Relaxed structures from a DFT study of these cases:
- P on Si's site with added H near the interface of HfSiO4 on Si(001)
- P on Si's site near the interface of HfSiO4 on Si(001)

They can include metastable forms and reference structures, such as a clean host or a free molecule. Learned potentials proposed many of the starting structures, and made any amorphous part.

A periodic cell (H4Hf19O88PSi122, charge +1), relaxed in r2SCAN:
234
Lattice="10.8885 0 0 0 10.8885 0 -1.2979 0.0441 32.6726" pbc="T T T"
O 9.245 1.438 0.14
O 1.203 3.943 0.064
O 3.594 6.823 0.072
Si 0.252 5.233 0.447
Si 4.828 5.78 0.429
Si 5.628 10.253 0.442
Si 8.103 2.511 0.624
Si 7.433 8.657 0.618
Si 10.351 0.356 0.682
Si 2.28 2.89 0.741
Si 2.552 7.934 0.719
Si 9.328 4.192 1.724
Si 6.481 1.248 1.758
Si 6.45 6.882 1.79
Si 3.845 4.158 1.895
Si 3.844 9.536 1.851
Si 9.19 9.578 1.874
Si 1.041 1.421 2.041
Si 1.104 6.735 2.053
Si 5.19 2.693 3.142
Si 7.887 5.498 3.081
Si 2.466 0.004 3.224
Si 10.557 8.181 3.213
Si 7.856 0.034 3.27
Si 10.578 2.855 3.283
Si 5.125 8.158 3.279
Si 2.505 5.435 3.376
Si 6.56 4.095 4.49
Si 3.805 1.394 4.569
Si 9.222 1.433 4.594
Si 9.189 6.827 4.557
Si 1.078 9.532 4.561
Si 6.502 9.544 4.616
Si 1.079 4.111 4.678
Si 3.818 6.832 4.693
Si 10.611 0.039 5.909
Si 7.873 2.778 5.946
Si 5.213 5.432 5.937
Si 5.145 0.036 5.954
Si 2.442 2.716 5.974
Si 10.572 5.498 5.952
Si 2.417 8.203 5.98
Si 7.865 8.178 5.96
Si 1.071 1.363 7.327
Si 6.515 1.406 7.299
Si 3.818 4.095 7.298
Si 9.235 4.122 7.324
Si 1.044 6.844 7.318
Si 6.526 6.807 7.335
Si 3.785 9.568 7.329
Si 9.253 9.561 7.279
Si 7.883 0.029 8.631
Si 2.431 5.467 8.63
Si 2.429 0.021 8.704
Si -0.291 2.746 8.673
Si 5.166 2.753 8.677
Si 7.885 5.466 8.707
Si -0.297 8.211 8.675
Si 5.147 8.185 8.675
Si 3.813 1.394 10.034
Si 9.213 1.381 10.019
Si 1.095 4.114 10.014
Si 3.762 6.822 10.021
Si 9.238 6.851 10.045
Si 6.537 9.556 10.012
Si 6.51 4.109 10.066
Si 1.069 9.54 10.058
Si -0.318 0.017 11.369
Si 5.194 0.035 11.381
Si 7.846 2.713 11.412
Si 2.482 2.78 11.377
Si -0.267 5.488 11.362
Si 5.114 5.481 11.399
Si 2.416 8.152 11.427
Si 7.877 8.215 11.414
Si 1.102 1.379 12.631
Si 9.232 4.129 12.664
Si 6.484 6.841 12.749
Si 3.825 9.556 12.713
Si 6.48 1.371 12.835
Si 3.82 4.119 12.815
Si 1.049 6.806 12.814
Si 9.235 9.565 12.788
Si -0.237 2.763 13.932
Si 2.439 0.037 14.022
Si 7.832 5.416 14.064
P 5.16 8.251 14.119
Si 5.144 2.754 14.233
Si 2.46 5.482 14.174
Si -0.333 8.177 14.159
Si 7.841 10.87 14.176
Si 9.296 1.451 15.295
Si 1.054 4.051 15.425
Si 9.087 6.831 15.44
Si 1.127 9.565 15.402
Si 3.658 1.402 15.503
Si 3.862 6.9 15.508
Si 6.588 4.07 15.586
Si 6.505 9.489 15.65
Si -0.151 0.198 16.605
Si -0.502 5.308 16.593
Si 5.611 5.888 16.691
Si 8.349 2.967 16.807
Si 2.718 8.552 16.819
Si 4.874 10.807 16.81
Si 1.999 2.452 16.893
Si 7.319 7.535 16.889
O 9.354 4.204 17.243
O 0.883 1.279 17.343
O 3.841 9.65 17.483
H 9.965 10.335 17.623
O 0.32 6.19 17.669
O 5.374 0.797 18.1
O 8.2 2.034 18.1
H 5.139 5.586 18.065
O 2.082 8.182 18.266
O 2.367 2.979 18.371
O 7.605 7.567 18.495
Hf 0.583 7.17 19.321
O 3.156 0.642 19.599
Si 4.789 0.997 19.598
O -0.315 0.452 19.831
O 9.908 8.567 19.765
Hf 8.837 1.719 19.968
Hf 1.52 2.105 20.007
O 9.806 5.89 19.996
Hf 3.205 9.426 19.953
O -0.11 3.268 20.147
O 4.158 7.733 20.069
O 5.094 2.45 20.208
O 4.342 5.048 20.24
O 7.498 0.39 20.3
O 1.951 6.254 20.323
O 1.266 9.212 20.325
O 8.324 3.639 20.435
Hf 8.234 7.294 20.375
Si -0.234 9.844 20.506
O 5.196 10.538 20.476
Si 9.711 4.393 20.716
Si 3.526 6.372 20.729
Si 4.258 3.622 21.004
O 2.715 3.177 21.096
O 7.6 8.994 21.278
Si 6.619 10.365 21.453
O 7.044 6.229 21.651
O 1.394 0.949 21.885
O 9.334 1.657 22.099
O 3.165 9.763 22.06
O -0.619 9.904 22.068
O 9.953 4.736 22.289
O 3.636 6.58 22.307
O 9.297 7.364 22.333
O 4.919 3.878 22.494
O 5.734 9.247 22.61
Si 2.67 0.304 22.727
O 6.915 0.578 22.657
O 3.843 1.356 22.912
Si 8.027 1.672 23.125
Si 9.666 6.042 23.216
Hf 7.353 8.006 23.206
Hf -0.18 0.39 23.326
Hf 6.56 5.035 23.339
Hf 4.144 8.183 23.349
O 7.361 3.121 23.368
O 5.744 6.967 23.913
O 2.093 7.996 24.022
O 8.254 5.918 24.05
O 1.853 10.909 24.11
Hf 4.568 2.688 24.205
O 0.052 6.192 24.169
O 8.915 0.998 24.35
O 7.844 9.155 24.657
Si 1.351 6.82 24.879
O 5.676 1.313 25.014
O -0.231 10.018 24.956
O 5.623 4.384 25.16
O 2.447 5.663 25.204
O 3.981 9.22 25.171
O 3.005 3.112 25.329
Hf 1.753 9.431 25.738
Hf 8.868 10.325 25.808
Si 2.525 4.391 26.207
O 0.97 7.676 26.2
Si 5.913 1.105 26.579
Si 4.537 9.276 26.698
O 7.45 0.687 26.914
O -1.052 1.177 26.946
O 1.065 4.285 26.929
O 5.662 8.172 27.069
O 5.065 10.739 27.086
Hf 5.712 4.43 27.217
O 1.201 10.624 27.226
O 5.628 2.502 27.301
O 3.587 4.614 27.443
O 8.98 9.167 27.404
O 3.163 9.104 27.524
O 7.627 4.726 27.735
Si 0.211 0.781 27.821
O 1.138 2.021 28.39
O 5.186 6.151 28.643
Si 5.803 7.656 28.627
Hf 8.407 1.107 28.679
Hf 0.601 4.101 28.777
O 9.57 3.215 28.882
Si 8.473 8.895 28.907
Si 8.649 4.609 28.985
O 7.386 7.681 29.007
O 3.544 0.85 29.059
O -0.919 5.619 29.057
O -0.59 0.313 29.186
O 5.255 3.817 29.538
O 7.841 10.274 29.461
Si 2.317 1.702 29.573
O 1.623 5.723 29.636
O 4.907 8.574 29.59
Hf 3.679 5.052 29.697
Hf 3.348 9.784 29.666
O 7.174 2.081 29.787
O -1.084 8.517 29.822
O 2.411 3.314 29.891
O 1.615 8.777 29.924
O 7.727 4.56 30.329
Si 6.55 3.409 30.427
Hf 0.181 7.024 30.391
O 1.582 0.673 30.602
Hf 0.197 10.108 30.737
O 3.981 5.393 31.588
O 3.845 10.267 31.567
O -0.946 6.108 31.719
H 6.559 8.294 31.923
O 6.111 3.203 31.961
O -1.04 10.801 32.044
O 0.405 8.434 32.059
H 1.686 2.226 32.326

A periodic cell (H4Hf19O88PSi122, charge -1), relaxed in r2SCAN:
234
Lattice="10.8885 0 0 0 10.8885 0 -1.2979 0.0441 32.6726" pbc="T T T"
O 9.273 1.45 0.137
O 1.237 3.955 0.063
O 3.615 6.835 0.062
Si 4.848 5.79 0.427
Si 5.647 10.263 0.436
Si 0.275 5.237 0.457
Si 8.13 2.519 0.631
Si 7.458 8.673 0.619
Si 10.374 0.366 0.692
Si 2.311 2.902 0.749
Si 2.571 7.941 0.719
Si 9.354 4.2 1.733
Si 6.506 1.257 1.762
Si 6.477 6.893 1.786
Si 3.865 9.549 1.846
Si 3.873 4.171 1.904
Si 9.214 9.589 1.885
Si 1.069 1.432 2.044
Si 1.129 6.744 2.059
Si 7.917 5.513 3.087
Si 2.497 0.018 3.232
Si 5.221 2.707 3.153
Si 10.587 8.194 3.225
Si 7.882 0.047 3.282
Si 10.609 2.865 3.293
Si 5.152 8.175 3.277
Si 2.534 5.451 3.388
Si 6.595 4.11 4.498
Si 3.836 1.407 4.582
Si 9.253 1.445 4.607
Si 9.22 6.839 4.57
Si 1.112 9.545 4.574
Si 6.529 9.556 4.627
Si 1.109 4.122 4.69
Si 3.853 6.853 4.698
Si 10.645 0.053 5.925
Si 5.252 5.455 5.942
Si 5.175 0.049 5.971
Si 2.476 2.733 5.991
Si 7.908 2.794 5.96
Si 10.605 5.511 5.969
Si 2.454 8.22 5.995
Si 7.895 8.191 5.973
Si 1.107 1.375 7.348
Si 6.546 1.425 7.313
Si 3.857 4.125 7.302
Si 9.269 4.136 7.346
Si 1.084 6.857 7.332
Si 9.287 9.572 7.293
Si 6.563 6.821 7.358
Si 3.82 9.582 7.355
Si 7.914 0.042 8.641
Si 2.479 5.49 8.649
Si 2.465 0.038 8.734
Si -0.252 2.76 8.695
Si 5.199 2.787 8.683
Si 7.923 5.48 8.739
Si -0.256 8.22 8.689
Si 5.182 8.195 8.704
Si 3.86 1.43 10.042
Si 9.245 1.39 10.031
Si 1.147 4.132 10.027
Si 6.578 9.572 10.03
Si 6.536 4.128 10.096
Si 3.799 6.837 10.067
Si 9.291 6.862 10.072
Si 1.113 9.533 10.083
Si 5.218 0.058 11.368
Si 7.882 2.724 11.423
Si 2.529 2.807 11.407
Si -0.196 5.501 11.386
Si 5.161 5.509 11.45
Si 7.901 8.202 11.428
Si -0.288 10.902 11.373
Si 2.478 8.194 11.477
Si 1.133 1.38 12.624
Si 9.293 4.127 12.66
Si 3.93 9.579 12.748
Si 6.518 1.363 12.838
Si 6.51 6.877 12.817
Si 9.257 9.567 12.797
Si 3.858 4.15 12.875
Si 1.117 6.814 12.863
Si -0.244 2.71 13.905
Si 2.49 0.047 13.971
Si 7.862 5.405 14.031
Si 5.191 2.739 14.242
P 5.163 8.133 14.185
Si -0.306 8.175 14.167
Si 7.85 10.852 14.199
Si 2.465 5.459 14.272
Si 9.336 1.403 15.302
Si 1.015 3.986 15.386
Si 9.095 6.818 15.428
Si 1.21 9.558 15.36
Si 3.671 1.382 15.504
Si 6.644 4.06 15.565
Si 6.493 9.445 15.593
Si 5.738 6.138 15.979
Si 3.469 6.342 16.256
Si -0.081 0.158 16.593
Si -0.502 5.283 16.563
Si 8.382 2.941 16.788
Si 7.32 7.55 16.835
Si 4.867 10.739 16.781
Si 2.001 2.436 16.865
Si 2.688 8.479 16.853
O 9.374 4.181 17.257
H 2.926 5.469 17.343
O 0.91 1.251 17.402
O 3.84 9.581 17.501
H 10.041 10.274 17.602
O 0.291 6.184 17.669
O 5.352 0.742 18.087
O 8.206 2.03 18.107
O 1.921 8.367 18.32
O 2.358 2.983 18.355
O 7.564 7.536 18.471
Hf 0.527 7.162 19.305
O 3.122 0.623 19.589
Si 4.762 0.97 19.57
O -0.335 0.434 19.848
O 9.862 8.566 19.772
Hf 1.485 2.084 19.927
Hf 3.109 9.414 19.879
Hf 8.817 1.716 19.953
O 9.758 5.88 19.995
O 4.098 7.738 20.013
O -0.152 3.251 20.131
O 5.059 2.429 20.18
O 4.312 5.04 20.196
O 7.489 0.381 20.304
O 1.918 6.237 20.274
Hf 8.188 7.292 20.317
O 8.287 3.627 20.461
O 1.217 9.178 20.464
Si -0.276 9.829 20.533
O 5.17 10.536 20.478
Si 9.679 4.381 20.707
Si 3.492 6.367 20.67
Si 4.213 3.61 20.952
O 2.677 3.149 21.053
O 7.552 8.976 21.255
Si 6.588 10.36 21.429
O 7.005 6.224 21.637
O 1.355 0.94 21.886
O 9.307 1.674 22.122
O 3.154 9.759 22.062
O -0.715 9.919 22.086
O 9.945 4.73 22.28
O 3.609 6.589 22.253
O 9.259 7.356 22.335
O 4.875 3.876 22.452
O 5.709 9.237 22.609
Si 2.638 0.291 22.711
O 6.888 0.553 22.654
O 3.809 1.348 22.915
Si 7.984 1.661 23.123
Si 9.631 6.031 23.204
Hf 7.319 7.996 23.175
Hf -0.213 0.405 23.308
Hf 6.515 5.046 23.287
Hf 4.099 8.187 23.303
O 7.27 3.09 23.371
O 5.707 6.952 23.883
O 8.218 5.877 24.032
O 2.05 7.985 24.005
O 1.828 10.899 24.104
Hf 4.584 2.674 24.16
O 0.008 6.182 24.179
O 8.867 0.991 24.359
O 7.824 9.115 24.66
Si 1.316 6.811 24.868
O 5.668 1.297 25.009
O -0.255 10.019 24.953
O 5.604 4.389 25.153
O 2.42 5.658 25.191
O 3.946 9.196 25.162
O 3.023 3.114 25.301
Hf 1.723 9.428 25.71
Hf 8.839 10.307 25.784
Si 2.53 4.382 26.183
O 0.948 7.671 26.193
Si 5.897 1.092 26.572
Si 4.511 9.263 26.684
O 7.429 0.663 26.919
O -1.066 1.172 26.946
O 1.073 4.261 26.916
O 5.649 8.17 27.058
O 5.037 10.73 27.07
Hf 5.708 4.421 27.183
O 1.199 10.626 27.209
O 5.626 2.492 27.298
O 3.588 4.61 27.425
O 8.979 9.17 27.404
O 3.152 9.09 27.53
O 7.627 4.718 27.714
Si 0.201 0.771 27.811
O 1.126 2.01 28.388
O 5.189 6.14 28.629
Si 5.799 7.648 28.613
Hf 8.402 1.09 28.669
Hf 0.602 4.095 28.764
O 9.57 3.21 28.869
Si 8.474 8.887 28.902
Si 8.648 4.603 28.965
O -0.919 5.614 29.041
O 7.383 7.674 28.99
O 3.536 0.844 29.051
O -0.593 0.297 29.179
O 5.25 3.803 29.547
O 7.838 10.262 29.467
Si 2.308 1.694 29.567
O 1.623 5.716 29.626
O 4.908 8.56 29.585
Hf 3.686 5.043 29.689
Hf 3.352 9.776 29.661
O 7.18 2.077 29.781
O -1.086 8.506 29.82
O 2.408 3.308 29.878
O 1.62 8.774 29.922
O 7.727 4.56 30.309
Si 6.556 3.405 30.424
Hf 0.186 7.018 30.392
O 1.577 0.67 30.602
Hf 0.196 10.101 30.738
O 3.984 5.397 31.576
O 3.864 10.271 31.555
O -0.935 6.101 31.715
H 6.589 8.316 31.923
O 6.136 3.206 31.962
O -1.029 10.802 32.045
O 0.413 8.429 32.054
H 1.718 2.243 32.329

A periodic cell (H4Hf19O88PSi122, charge -1), relaxed in r2SCAN:
234
Lattice="10.8885 0 0 0 10.8885 0 -1.2979 0.0441 32.6726" pbc="T T T"
O 9.253 1.433 0.146
O 1.207 3.942 0.079
O 3.59 6.819 0.069
Si 4.825 5.777 0.44
Si 0.253 5.23 0.467
Si 5.626 10.248 0.452
Si 8.111 2.505 0.638
Si 7.433 8.655 0.639
Si 10.357 0.35 0.697
Si 2.551 7.93 0.73
Si 2.282 2.889 0.764
Si 9.328 4.187 1.746
Si 6.483 1.246 1.772
Si 6.449 6.876 1.807
Si 3.847 4.157 1.916
Si 3.843 9.533 1.864
Si 9.193 9.577 1.895
Si 1.044 1.416 2.059
Si 1.104 6.736 2.069
Si 7.888 5.494 3.108
Si 5.194 2.692 3.166
Si 10.559 8.18 3.24
Si 2.469 10.89 3.249
Si 7.857 0.034 3.293
Si 10.58 2.85 3.307
Si 5.124 8.155 3.298
Si 2.506 5.437 3.398
Si 6.562 4.092 4.522
Si 3.808 1.393 4.597
Si 9.222 1.431 4.625
Si 9.191 6.825 4.587
Si 1.081 9.531 4.594
Si 6.502 9.542 4.639
Si 1.082 4.11 4.704
Si 3.819 6.832 4.719
Si 10.611 0.039 5.944
Si 5.148 0.032 5.982
Si 2.446 2.719 6.005
Si 7.875 2.775 5.981
Si 5.213 5.433 5.968
Si 10.578 5.498 5.984
Si 2.421 8.203 6.013
Si 7.864 8.178 5.989
Si 6.516 1.398 7.335
Si 3.821 4.098 7.336
Si 9.25 9.56 7.316
Si 1.074 1.365 7.361
Si 9.238 4.125 7.358
Si 1.052 6.844 7.355
Si 6.528 6.808 7.369
Si 3.789 9.568 7.366
Si 2.434 0.024 8.736
Si 7.88 0.022 8.672
Si -0.287 2.75 8.703
Si 5.172 2.752 8.708
Si 2.44 5.472 8.67
Si 7.888 5.469 8.737
Si -0.294 8.21 8.706
Si 5.15 8.186 8.714
Si 9.213 1.383 10.047
Si 1.099 4.12 10.047
Si 3.819 1.393 10.069
Si 6.511 4.118 10.096
Si 3.768 6.826 10.071
Si 9.232 6.861 10.078
Si 1.077 9.54 10.088
Si 6.537 9.554 10.067
Si -0.316 0.022 11.386
Si 5.178 0.028 11.416
Si 7.85 2.716 11.432
Si 2.486 2.786 11.397
Si -0.267 5.494 11.381
Si 5.143 5.489 11.428
Si 2.424 8.175 11.457
Si 7.876 8.198 11.452
Si 1.098 1.39 12.646
Si 9.252 4.118 12.679
Si 3.828 4.13 12.827
Si 1.055 6.816 12.827
Si 6.525 6.807 12.808
Si 3.793 9.588 12.777
Si 9.231 9.575 12.806
Si 6.485 1.365 12.852
Si -0.221 2.771 13.903
Si 2.415 0.06 14.017
Si 7.866 5.39 14.037
P 5.166 8.285 14.102
Si 5.147 2.757 14.232
Si 2.473 5.5 14.167
Si -0.33 8.191 14.163
Si 7.848 10.876 14.193
Si 9.312 1.478 15.281
Si 1.06 4.061 15.399
Si 9.076 6.83 15.414
Si 1.124 9.599 15.411
Si 3.638 1.408 15.494
Si 3.877 6.939 15.478
Si 6.611 4.076 15.56
Si 6.503 9.489 15.658
Si -0.504 5.309 16.543
Si -0.147 0.238 16.599
Si 5.619 5.891 16.631
Si 8.355 2.988 16.77
Si 7.314 7.527 16.839
Si 2.739 8.571 16.764
Si 4.867 10.804 16.776
Si 2.003 2.478 16.861
O 9.374 4.207 17.237
O 0.884 1.317 17.387
O 3.837 9.665 17.535
O 0.316 6.184 17.646
H 9.955 10.381 17.613
H 5.135 5.562 17.996
O 5.364 0.819 18.069
O 8.184 2.073 18.087
O 2.115 8.167 18.236
O 2.389 3.011 18.346
O 7.606 7.566 18.467
Hf 0.59 7.178 19.264
O 3.152 0.654 19.59
Si 4.785 1.007 19.562
O 9.912 8.571 19.74
O -0.322 0.469 19.814
Hf 3.205 9.415 19.812
Hf 8.832 1.745 19.923
Hf 1.509 2.098 19.917
O 9.802 5.9 19.979
O -0.124 3.27 20.115
O 4.153 7.738 20.095
O 5.09 2.452 20.197
O 4.32 5.052 20.232
O 7.511 0.402 20.279
O 1.931 6.263 20.311
Hf 8.237 7.306 20.316
O 1.275 9.244 20.264
O 8.317 3.654 20.443
O 5.202 10.544 20.434
Si -0.227 9.855 20.465
Si 9.713 4.404 20.692
Si 3.502 6.373 20.722
Si 4.229 3.617 20.974
O 2.693 3.159 21.058
O 7.595 8.999 21.243
Si 6.617 10.374 21.407
O 7.041 6.237 21.628
O 1.378 0.956 21.861
O 3.163 9.762 22.018
O -0.61 9.901 22.034
O 9.332 1.665 22.09
O 9.969 4.746 22.267
O 3.606 6.566 22.307
O 9.286 7.372 22.327
O 4.894 3.88 22.47
O 6.908 0.574 22.629
O 5.732 9.254 22.579
Si 2.659 0.295 22.677
O 3.829 1.351 22.903
Si 8.014 1.673 23.099
Si 9.656 6.044 23.195
Hf 7.338 8.011 23.16
Hf -0.186 0.398 23.277
O 7.326 3.113 23.348
Hf 6.544 5.052 23.288
Hf 4.117 8.205 23.286
O 5.73 6.971 23.867
O 8.243 5.894 24.025
O 2.07 7.998 23.998
O 1.848 10.898 24.071
Hf 4.576 2.683 24.168
O 0.033 6.192 24.168
O 8.895 0.994 24.332
O 7.843 9.134 24.642
Si 1.336 6.824 24.862
O -0.236 10.026 24.931
O 5.682 1.313 24.999
O 5.622 4.39 25.15
O 3.969 9.202 25.148
O 2.432 5.669 25.2
O 3.017 3.121 25.307
Hf 1.741 9.44 25.696
Hf 8.862 10.321 25.772
Si 2.53 4.391 26.192
O 0.961 7.687 26.182
Si 5.911 1.1 26.561
Si 4.524 9.267 26.676
O 7.445 0.677 26.905
O -1.055 1.179 26.941
O 1.074 4.272 26.925
O 5.653 8.166 27.053
O 5.055 10.733 27.058
Hf 5.712 4.423 27.187
O 1.211 10.64 27.19
O 5.628 2.495 27.293
O 3.592 4.612 27.43
O 8.988 9.176 27.39
O 3.161 9.101 27.517
O 7.63 4.714 27.723
Si 0.212 0.775 27.807
O 1.133 2.013 28.392
O 5.194 6.141 28.635
Si 5.805 7.649 28.609
Hf 8.411 1.092 28.663
Hf 0.605 4.096 28.772
O 9.573 3.205 28.874
Si 8.483 8.888 28.889
Si 8.649 4.597 28.975
O 7.391 7.676 28.978
O 3.538 0.841 29.061
O -0.92 5.609 29.052
O -0.583 0.292 29.171
O 5.253 3.803 29.548
O 7.845 10.262 29.453
Si 2.31 1.694 29.576
O 1.623 5.716 29.635
O 4.916 8.565 29.581
Hf 3.689 5.043 29.699
Hf 3.355 9.773 29.667
O 7.18 2.071 29.773
O -1.081 8.504 29.814
O 2.412 3.308 29.885
O 1.62 8.778 29.924
O 7.727 4.549 30.318
Si 6.555 3.395 30.426
Hf 0.182 7.014 30.405
O 1.572 0.676 30.61
Hf 0.195 10.103 30.742
O 3.974 5.391 31.587
O 3.85 10.254 31.567
O -0.941 6.095 31.725
H 6.56 8.293 31.942
O 6.127 3.188 31.961
O -1.042 10.796 32.046
O 0.406 8.428 32.058
H 1.687 2.232 32.341

A periodic cell (H4Hf19O88PSi122, charge +1), relaxed in HSE06:
234
Lattice="10.8885 0 0 0 10.8885 0 -1.2979 0.0441 32.6726" pbc="T T T"
O 1.189 3.938 0.108
O 3.594 6.82 0.108
O 9.246 1.43 0.171
Si 4.823 5.774 0.45
Si 0.245 5.231 0.475
Si 5.621 10.249 0.47
Si 8.105 2.504 0.64
Si 10.348 0.348 0.711
Si 2.547 7.928 0.739
Si 7.423 8.658 0.653
Si 2.27 2.888 0.771
Si 9.322 4.187 1.745
Si 6.479 1.244 1.775
Si 6.444 6.876 1.812
Si 3.84 4.155 1.917
Si 3.839 9.529 1.875
Si 9.181 9.576 1.903
Si 1.035 1.415 2.068
Si 1.098 6.734 2.075
Si 7.882 5.493 3.098
Si 5.187 2.688 3.157
Si 10.551 8.177 3.234
Si 2.463 10.886 3.244
Si 7.848 0.033 3.291
Si 10.571 2.852 3.302
Si 5.119 8.152 3.298
Si 2.5 5.433 3.394
Si 6.556 4.09 4.502
Si 3.803 1.389 4.582
Si 9.216 1.43 4.611
Si 9.184 6.821 4.572
Si 1.074 9.527 4.577
Si 6.495 9.539 4.63
Si 1.074 4.107 4.692
Si 3.813 6.828 4.709
Si 10.607 0.035 5.918
Si 5.209 5.426 5.946
Si 5.14 0.031 5.964
Si 2.438 2.712 5.983
Si 7.868 2.775 5.958
Si 10.567 5.494 5.963
Si 2.412 8.199 5.992
Si 7.86 8.174 5.97
Si 1.067 1.359 7.333
Si 6.51 1.402 7.306
Si 3.814 4.091 7.304
Si 9.231 4.119 7.332
Si 1.039 6.84 7.326
Si 6.522 6.802 7.341
Si 3.78 9.564 7.337
Si 9.249 9.557 7.284
Si 7.88 0.025 8.632
Si 2.428 5.463 8.631
Si 2.424 0.017 8.707
Si -0.294 2.741 8.674
Si 5.162 2.749 8.68
Si 7.881 5.462 8.71
Si -0.301 8.208 8.678
Si 5.143 8.181 8.676
Si 3.808 1.39 10.033
Si 9.21 1.377 10.018
Si 1.093 4.109 10.01
Si 3.759 6.818 10.019
Si 9.234 6.848 10.044
Si 6.534 9.552 10.008
Si 6.507 4.105 10.066
Si 1.065 9.535 10.059
Si 5.192 0.031 11.372
Si 7.844 2.708 11.407
Si 2.479 2.777 11.372
Si -0.269 5.483 11.353
Si 5.11 5.479 11.393
Si 2.414 8.148 11.422
Si 7.874 8.212 11.408
Si -0.321 10.902 11.364
Si 1.099 1.377 12.623
Si 9.23 4.126 12.653
Si 6.48 6.839 12.741
Si 3.826 9.552 12.702
Si 6.476 1.366 12.824
Si 3.818 4.116 12.806
Si 1.047 6.799 12.801
Si 9.231 9.562 12.779
Si -0.242 2.761 13.92
Si 2.443 0.036 14.007
Si 7.831 5.413 14.049
Si -0.335 8.17 14.138
P 5.16 8.247 14.104
Si 5.144 2.752 14.219
Si 2.461 5.48 14.161
Si 7.832 10.862 14.163
Si 9.286 1.445 15.275
Si 1.053 4.049 15.407
Si 9.086 6.827 15.421
Si 1.129 9.556 15.371
Si 3.661 1.402 15.488
Si 3.866 6.901 15.488
Si 6.591 4.066 15.567
Si 6.498 9.48 15.636
Si -0.153 0.186 16.563
Si -0.504 5.304 16.57
Si 5.617 5.886 16.666
Si 8.349 2.96 16.791
Si 2.718 8.553 16.798
Si 4.87 10.803 16.798
Si 1.992 2.442 16.868
Si 7.324 7.53 16.875
O 9.352 4.199 17.206
O 0.885 1.264 17.283
O 3.831 9.653 17.46
H 9.976 10.329 17.594
O 0.303 6.181 17.658
H 5.137 5.576 18.034
O 5.369 0.785 18.092
O 8.207 2.046 18.095
O 2.08 8.175 18.237
O 2.341 2.957 18.352
O 7.619 7.561 18.477
Hf 0.595 7.167 19.298
O 3.167 0.648 19.601
Si 4.798 1 19.593
O -0.319 0.45 19.82
O 9.922 8.562 19.757
Hf 8.837 1.722 19.964
Hf 1.534 2.116 20.015
O 9.815 5.89 19.997
O 4.159 7.739 20.043
Hf 3.215 9.435 19.956
O 5.099 2.455 20.195
O -0.103 3.267 20.155
O 4.357 5.057 20.24
O 7.493 0.401 20.302
O 1.964 6.258 20.302
O 1.276 9.218 20.299
O 8.339 3.642 20.435
Hf 8.244 7.296 20.363
Si -0.224 9.844 20.491
O 5.2 10.544 20.475
Si 9.722 4.396 20.716
Si 3.533 6.383 20.713
Si 4.274 3.63 20.998
O 2.733 3.189 21.087
O 7.601 8.995 21.267
Si 6.625 10.367 21.449
O 7.063 6.237 21.652
O 1.399 0.955 21.883
O 9.333 1.649 22.098
O 3.169 9.772 22.058
O -0.599 9.904 22.052
O 9.964 4.742 22.287
O 3.64 6.611 22.286
O 9.302 7.367 22.326
O 4.932 3.878 22.489
O 5.741 9.246 22.605
Si 2.669 0.309 22.727
O 6.924 0.569 22.659
O 3.833 1.363 22.926
Si 8.032 1.667 23.126
Si 9.674 6.049 23.208
Hf 7.362 8.007 23.195
Hf -0.181 0.385 23.319
Hf 6.576 5.033 23.337
O 7.367 3.115 23.366
Hf 4.154 8.188 23.358
O 5.752 6.965 23.898
O 8.265 5.922 24.043
O 2.108 7.99 24.036
O 1.845 10.906 24.1
Hf 4.567 2.698 24.208
O 0.059 6.202 24.159
O 8.922 0.994 24.347
O 7.863 9.14 24.655
Si 1.349 6.822 24.884
O 5.669 1.325 25.022
O -0.234 10.025 24.952
O 5.634 4.386 25.157
O 2.436 5.663 25.222
O 3.974 9.222 25.185
O 3.01 3.125 25.335
Hf 1.745 9.435 25.737
Hf 8.865 10.319 25.81
Si 2.525 4.392 26.22
O 0.959 7.683 26.194
Si 5.911 1.109 26.582
Si 4.521 9.289 26.714
O 7.442 0.676 26.916
O 1.074 4.273 26.946
O -1.065 1.172 26.965
O 5.639 8.183 27.087
O 5.051 10.753 27.088
Hf 5.714 4.435 27.222
O 1.188 10.638 27.213
O 5.643 2.509 27.303
O 3.593 4.614 27.45
O 8.975 9.173 27.417
O 3.149 9.123 27.536
O 7.626 4.73 27.746
Si 0.201 0.777 27.833
O 1.123 2.014 28.411
Si 5.787 7.659 28.639
Hf 8.401 1.1 28.683
O 5.178 6.151 28.651
Hf 0.594 4.095 28.788
O 9.564 3.212 28.886
Si 8.466 8.895 28.916
Si 8.644 4.601 28.994
O 7.369 7.693 29.011
O 3.526 0.843 29.088
O -0.924 5.607 29.076
O -0.596 0.305 29.196
O 7.841 10.272 29.473
Si 2.298 1.695 29.593
O 5.257 3.821 29.555
O 4.888 8.566 29.604
Hf 3.676 5.043 29.715
O 1.612 5.714 29.654
Hf 3.338 9.783 29.697
O 7.173 2.08 29.79
O -1.095 8.508 29.835
O 2.401 3.308 29.897
O 1.601 8.785 29.942
O 7.726 4.551 30.337
Si 6.552 3.403 30.437
Hf 0.168 7.014 30.41
O 1.565 0.671 30.623
Hf 0.18 10.101 30.756
O 3.964 5.386 31.607
O 3.839 10.261 31.596
O -0.945 6.098 31.745
O 6.123 3.192 31.972
H 6.552 8.298 31.96
O 0.408 8.423 32.072
O -1.042 10.784 32.079
H 1.666 2.228 32.347
